{"compound": "amorphous In-Ga-Zn oxide (In:Ga:Zn = 5:1:6)", "system": "defect-free", "method": "DFT (r2SCAN)", "remark": "such values missed their lab check; a learned potential made the glass", "highest average absolute ⁶⁷Zn quadrupole coupling constant C_Q of 7 quenched models [MHz]": 21.8, "1σ dispersion of the mean absolute C_Q(⁶⁷Zn) over 7 quenched samples [MHz]": 0.6, "average magnitude of the ⁷¹Ga quadrupole coupling constant C_Q, mean of 7 quenched samples [MHz]": 16.4, "gallium-71 mean absolute C_Q (min of 7 quenched samples) [MHz]": 12.6, "mean size of the quadrupole coupling C_Q of ⁷¹Ga, highest of 7 quenched samples [MHz]": 18.5, "1σ spread of the average magnitude of the ⁷¹Ga nuclear quadrupole coupling constant (C_Q) over 7 quenched structures [MHz]": 2.1}
{"compound": "amorphous In-Zn oxide (In:Zn = 1:3)", "system": "54 Zn atoms, defect-free, quenched sample 6", "method": "LAK on r2SCAN geometries", "remark": "such values missed their lab check; a learned potential made the glass", "avg. ⁶⁷Zn QCC magnitude (C_Q, all sites) [MHz]": 21.8, "⟨abs(C_Q)⟩ of ⁶⁷Zn over the 49 sites with 4 Zn–O bonds each [MHz]": 20.4, "⟨abs(C_Q)⟩ of ⁶⁷Zn over the 3 sites with 5 Zn–O bonds each [MHz]": 22.2}
{"compound": "amorphous gallium zinc oxide with an atomic Ga:Zn ratio of 1:2", "system": "48 Zn atoms, quenched structure 6, no defects", "method": "r2SCAN with semicore states", "remark": "such values missed their lab check; a learned potential made the glass", "avg. ⁶⁷Zn QCC magnitude (C_Q, all sites) [MHz]": 22.7, "⟨abs(C_Q)⟩ of ⁶⁷Zn over the 42 sites with 4 Zn–O bonds each [MHz]": 21.9, "⟨abs(C_Q)⟩ of ⁶⁷Zn over the 4 sites with 5 Zn–O bonds each [MHz]": 18.2}
{"compound": "amorphous gallium zinc oxide with an atomic Ga:Zn ratio of 1:5", "system": "60 Zn atoms, quenched structure 5, no defects", "method": "LAK on r2SCAN geometries", "remark": "such values missed their lab check; a learned potential made the glass", "avg. ⁶⁷Zn QCC magnitude (C_Q, all sites) [MHz]": 23.6, "⟨abs(C_Q)⟩ of ⁶⁷Zn over the 52 sites with 4 Zn–O bonds each [MHz]": 23.1, "⟨abs(C_Q)⟩ of ⁶⁷Zn over the 6 sites with 5 Zn–O bonds each [MHz]": 19.1}
{"compound": "amorphous Ga-Zn oxide (Ga:Zn = 2:1)", "system": "24 Zn atoms, defect-free, quenched sample 8", "method": "r2SCAN with semicore states", "remark": "such values missed their lab check; a learned potential made the glass", "avg. ⁶⁷Zn QCC magnitude (C_Q, all sites) [MHz]": 25.8, "⟨abs(C_Q)⟩ of ⁶⁷Zn over the 3 sites with 3 Zn–O bonds each [MHz]": 53.4, "⟨abs(C_Q)⟩ of ⁶⁷Zn over the 20 sites with 4 Zn–O bonds each [MHz]": 21.3}